First-principles data

tetragonal lithium beryllium phosphide LiBeP [P4/nmm] | DFT-LDA | computed lowest direct bandgap 1.689 eV